Simulation summary

* amorphous InGaZnO4 of low density (5.24 g/cm³), O atom (bonded to 1 In, 1 Ga and 1 Zn; 3.90 Å from the defect) at interstitial H (charge +1; as a hydroxyl; nearest metals Ga at 2.4 Å, Zn at 2.5 Å, In at 2.9 Å, Zn at 2.9 Å and Zn at 3.0 Å): r2SCAN (remark: such values missed their lab check; a learned potential made the glass; includes a lasting rearrangement of the glass) ¹⁷O quadrupolar coupling constant C_Q 3.08 MHz, electric field gradient asymmetry parameter 0.74
* amorphous multicomponent oxide with In, Ga and Zn cations in a mole ratio of 3:2:1, O atom (bonded to 2 In and 1 Ga; 2.87 Å from the defect) at an O vacancy holding two H (charge 0; as two H on metals; the missing O was bonded to 2 In, 1 Ga and 1 Zn; nearest metals Zn at 1.9 Å, Ga at 2.1 Å, In at 2.5 Å, In at 3.1 Å and In at 3.6 Å): LAK on r2SCAN geometries (remark: such values missed their lab check; a learned potential made the glass) ¹⁷O quadrupolar coupling constant C_Q 4.85 MHz